DFT-PBEsol predicts that the (101) face of Nb4CoAs (niobium cobalt arsenide) [P4/mcc, No. 124] (7.8 Å thick layer) has a near-Fermi-level density of states (DOS, window half-width ≈ 0.2 eV) of 0.962 states/eV per atom.
DFT-PBEsol predicts that intermetallic VPt4Pd2 [C2/m, No. 12] has a near-Fermi-level density of states (DOS, window half-width ≈ 0.2 eV) of 0.978 states/eV per atom.
DFT-PBEsol gives Heusler Co2MnGa a near-Fermi-level density of states (DOS, window half-width ≈ 0.2 eV) of 0.555 states/eV per atom, a mean Fermi velocity ⟨vF⟩ of 1.888 10⁵ m/s, a spin polarisation near the Fermi level of 75.31 % and a maximum site-projected spin moment of 2.659 μB. In experiments on it, the ordered moment is 3 μB (L21, for Mn).
DFT (r2SCAN) gives the (10-10) surface of Ba2Ag [P-3m1] (4.1 Å film) a near-Fermi-level density of states (DOS, window half-width ≈ 0.2 eV) of 1.856 states/eV per atom.
AM05 predicts that ScGe [I41/amd] has a near-Fermi-level density of states (DOS, window half-width ≈ 0.2 eV) of 0.705 states/eV per atom.
DFT (r2SCAN) gives the intermetallic YPdGa2 (010) surface [Cmcm, No. 63] (10.0 Å thick layer) a near-Fermi-level density of states (DOS, window half-width ≈ 0.2 eV) of 0.452 states/eV per atom.
DFT-PBEsol gives the (101) face of BaMn2Ge2 (barium manganese germanide) [I4/mmm, No. 139] (3.8 Å thick layer) a near-Fermi-level density of states (DOS, window half-width ≈ 0.2 eV) of 0.742 states/eV per atom, a spin polarisation near the Fermi level of 27.02 % and a maximum site-projected spin moment of 3.060 μB.
HSE12s predicts that intermetallic Co2Cu5 [C2/m, No. 12] has a near-Fermi-level density of states (DOS, window half-width ≈ 0.2 eV) of 0.243 states/eV per atom, a spin polarisation near the Fermi level of -11.56 % and a maximum site-projected spin moment of 2.018 μB.
DFT-PBEsol gives the (100) face of BaAuZn2Si (barium gold zinc silicide) [I4mm, No. 107] (8.8 Å thick layer) a near-Fermi-level density of states (DOS, window half-width ≈ 0.2 eV) of 0.459 states/eV per atom.
vdW-DF2 gives NbWTe4 [Cm] a near-Fermi-level density of states (DOS, window half-width ≈ 0.2 eV) of 0.543 states/eV per atom.
DFT (LDA) gives the (010) face of Zr2NiSi2 (zirconium nickel silicide) [C2/m, No. 12] (3.9 Å thick layer) a near-Fermi-level density of states (DOS, window half-width ≈ 0.2 eV) of 0.765 states/eV per atom.
DFT (LDA) predicts that the (101) surface of Ti5GeSb2 [I4/mcm] (9.2 Å film) has a near-Fermi-level density of states (DOS, window half-width ≈ 0.2 eV) of 1.217 states/eV per atom.
DFT-PBEsol predicts that the intermetallic Mg3RhAg2 (10-10) surface [P-3m1, No. 164] (11.8 Å thick layer) has a near-Fermi-level density of states (DOS, window half-width ≈ 0.2 eV) of 0.390 states/eV per atom.
r2SCAN+rVV10 predicts that intermetallic IrCo [Pnma, No. 62] has a near-Fermi-level density of states (DOS, window half-width ≈ 0.2 eV) of 1.058 states/eV per atom, a spin polarisation near the Fermi level of 0.44 % and a maximum site-projected spin moment of 1.888 μB.
DFT-PBEsol predicts that the (100) surface of Sr2CuOsO6 [I4/m] (8.0 Å film) (remark: doubtful: the cell isn't fully relaxed) has a near-Fermi-level density of states (DOS, window half-width ≈ 0.2 eV) of 0.338 states/eV per atom, a spin polarisation near the Fermi level of -28.87 % and a maximum site-projected spin moment of 0.602 μB.
DFT-PBEsol predicts that the (100) surface of CaLa4Te5 [I4/mmm] (9.0 Å film) has a near-Fermi-level density of states (DOS, window half-width ≈ 0.2 eV) of 0.713 states/eV per atom.
HSEsol predicts that the intermetallic TaRu2 (001) surface [I41/amd, No. 141] (12.0 Å thick layer) has a near-Fermi-level density of states (DOS, window half-width ≈ 0.2 eV) of 0.567 states/eV per atom.
DFT (r2SCAN) gives the intermetallic YZnSn2 (100) surface [P4/nmm, No. 129] (6.5 Å thick layer) a near-Fermi-level density of states (DOS, window half-width ≈ 0.2 eV) of 0.615 states/eV per atom.
DFT (r2SCAN) predicts that the intermetallic SrPdIn4 (100) surface [P21/m, No. 11] (4.4 Å thick layer) has a near-Fermi-level density of states (DOS, window half-width ≈ 0.2 eV) of 0.594 states/eV per atom.
hybrid DFT (HSE06) gives Se [Pm-3m] a near-Fermi-level density of states (DOS, window half-width ≈ 0.2 eV) of 0.443 states/eV per atom and a mean Fermi velocity ⟨vF⟩ of 17.75 10⁵ m/s.
DFT (LDA) predicts that the MoGeSi (100) surface [P4/nmm, No. 129] (5.1 Å thick layer) has a near-Fermi-level density of states (DOS, window half-width ≈ 0.2 eV) of 0.734 states/eV per atom.
vdW-DF-cx gives the (0001) face of Sc4Ir2Si (scandium iridium silicide) [R-3m, No. 166] (14.6 Å thick layer) a near-Fermi-level density of states (DOS, window half-width ≈ 0.2 eV) of 0.561 states/eV per atom.
DFT-PBEsol gives the intermetallic ZrNiCuAl (110) surface [F-43m, No. 216] (8.6 Å thick layer) a near-Fermi-level density of states (DOS, window half-width ≈ 0.2 eV) of 0.659 states/eV per atom.
hybrid DFT (HSE06) predicts that the intermetallic ZrPd4Zn5 (110) surface [P4/mmm, No. 123] (8.7 Å thick layer) has a near-Fermi-level density of states (DOS, window half-width ≈ 0.2 eV) of 0.412 states/eV per atom.
rMS-RPBEl predicts that the (010) surface of Zr2AlSi2 [C2/c] (5.2 Å film) has a near-Fermi-level density of states (DOS, window half-width ≈ 0.2 eV) of 0.517 states/eV per atom.
hybrid DFT (HSE06) gives the (10-10) face of ZrRh3Ge2 (zirconium rhodium germanide) [P63/mmc, No. 194] (7.3 Å thick layer) a near-Fermi-level density of states (DOS, window half-width ≈ 0.2 eV) of 0.443 states/eV per atom.
r2SCAN+rVV10 gives the intermetallic TaNb2Mo3 (010) surface [Cmmm, No. 65] (4.6 Å thick layer) a near-Fermi-level density of states (DOS, window half-width ≈ 0.2 eV) of 1.239 states/eV per atom.
DFT (r2SCAN) predicts that the (001) surface of Nb2Ni7 [C2/m] (11.7 Å film) has a near-Fermi-level density of states (DOS, window half-width ≈ 0.2 eV) of 0.877 states/eV per atom.
WC predicts that the (111) surface of Y2Ni6B [Fm-3m] (13.4 Å film) (remark: doubtful: the average over energy may be far from the value at the Fermi level itself, and can even change the other way) has a near-Fermi-level density of states (DOS, window half-width ≈ 0.2 eV) of 0.522 states/eV per atom.
DFT (r2SCAN) predicts that orthorhombic NiGe [Pnma, No. 62] has a near-Fermi-level density of states (DOS, window half-width ≈ 0.2 eV) of 0.280 states/eV per atom.
DFT-PBEsol predicts that the (100) face of Cu2In2Sb (copper indium antimonide) [C2/m, No. 12] (12.8 Å thick layer) has a near-Fermi-level density of states (DOS, window half-width ≈ 0.2 eV) of 0.459 states/eV per atom.
DFT-PBEsol predicts that the intermetallic TaCo2Ni (100) surface [I-4m2, No. 119] (9.0 Å thick layer) has a near-Fermi-level density of states (DOS, window half-width ≈ 0.2 eV) of 1.206 states/eV per atom, a spin polarisation near the Fermi level of -36.49 % and a maximum site-projected spin moment of 1.507 μB.